[MACE-MPA-0 (machine-learned potential)] CoSn2 (cobalt distannide) (Fm-3m), -0.5% biaxial strain in the (001) plane: E_strain = 0.566 meV atom⁻¹, average of the two in-plane principal stresses (tension taken as positive) = -0.933 GPa
[r²SCAN+SOC] Hf2Mo (I4/mmm): electronic DOS in a window of about ±0.2 eV centered on the Fermi energy = 1.291 states/eV per atom
[r2SCAN] AlO4W (Cmmm), -1% biaxial strain in the (001) plane: lowest zone-center optical phonon frequency (negative if imaginary) = 148.0 cm^-1
[HSE06] La4O3Se (Pm-3m): calculated energy band gap = 0.00 eV
[r2SCAN] ordered Sr0.25Ca0.75S (P4/mmm), +1.5% uniaxial strain along [110], other dimensions held: lowest zone-center optical phonon frequency (negative if imaginary) = 74.75 cm^-1, mean clamped-ion dielectric constant = 4.474, long-wavelength index of refraction (isotropic average) = 2.115
[r2SCAN] IrMo2Ni (P4/mmm): mean atomic volume = 13.9 Å^3/atom
[LDA] Cu2TaTi (Pmmm): electronic DOS in a window of about ±0.2 eV centered on the Fermi energy = 0.876 states/eV per atom, average band velocity magnitude at EF = 4.196 10⁵ m/s
[PBEsol] Ba2O7Ta2 (C2/m): lowest zone-center optical phonon frequency (negative if imaginary) = 66.90 cm^-1, mean clamped-ion dielectric constant = 3.383, long-wavelength index of refraction (isotropic average) = 1.839
[PBEsol] MgCdCu2 (I4/mmm), on the lattice of MgAgCu2: bulk resistivity × MFP, basal plane = 8.753 10⁻¹⁶ Ω m², ρ × λ parallel to the c axis = 7.808 10⁻¹⁶ Ω m²
[BEEF-vdW] Pt6Si4Zr (P-6m2) (remark: doubtful: the average over energy may be far from the value at the Fermi level itself, and can even change the other way): electronic DOS in a window of about ±0.4 eV centered on the Fermi energy = 0.369 states/eV per atom
[r²SCAN+rVV10] HfTe6Ti2 (P-31m), -3% biaxial strain in the (0001) plane, other dimensions held: electronic DOS in a window of about ±0.2 eV centered on the Fermi energy = 0.410 states/eV per atom, average of the two in-plane principal stresses (tension taken as positive) = -3.448 GPa
[PBEsol] Bi6Ga5In (P3m1): lowest zone-center optical phonon frequency (negative if imaginary) = 17.69 cm^-1
[PBEsol] GaMg4Zn3 (P4/mmm): lowest zone-center optical phonon frequency (negative if imaginary) = 70.94 cm^-1
[LDA] Hf5Ag (P4/mmm): mean atomic volume = 20.0 Å^3/atom
[PBEsol+D3(BJ)] MgGa2Se3Te (P1) (remark: doubtful: it includes the strain energy of another functional's geometry): formation energy from the elements = -0.62 eV/atom
[SevenNet-0 (machine-learned potential)] CuIrZr (Cmcm), at 15 GPa: lowest zone-center optical phonon frequency (negative if imaginary) = 68.60 cm^-1
[optB88-vdW] O8Ru3W (Immm): electronic DOS in a window of about ±0.4 eV centered on the Fermi energy = 0.490 states/eV per atom
[optB88-vdW] Se6Sn2Zr (R-3), -3.6% biaxial strain in the (0001) plane (remark: without LO-TO splitting): highest phonon wavenumber at q = 0 (without LO–TO splitting) = 242 cm^-1
[PBEsol] Mg3Se5TeZn3 (P3m1): calculated smallest direct gap = 0.496 eV
[r²SCAN+D3(BJ)] CaBi2ZrO6 (R3), at 4.5 GPa: lowest zone-center optical phonon frequency (negative if imaginary) = 83.58 cm^-1, mean clamped-ion dielectric constant = 5.355, long-wavelength index of refraction (isotropic average) = 2.314, signed birefringence (nε − nω) = -0.079
[PBEsol] TiGeO4 (I-4m2), +1.2% biaxial strain in the (001) plane (remark: without LO-TO splitting): highest phonon wavenumber at q = 0 (without LO–TO splitting) = 712 cm^-1
[r2SCAN] Ba2SSe (R-3m), -0.8% uniaxial strain along [0001]: E_strain = 0.362 meV atom⁻¹, uniaxial stress (+ tensile, − compressive) = -0.365 GPa
[r²SCAN+D4] h-BN-type magnesium oxide: calculated smallest direct gap = 4.155 eV [experiment: MgO (magnesia, Fm-3m): band gap = 7.8 eV]
[MACE-MPA-0 (machine-learned potential)] Au3Ba2Ga (Pmm2): lowest zone-center optical phonon frequency (negative if imaginary) = 42.49 cm^-1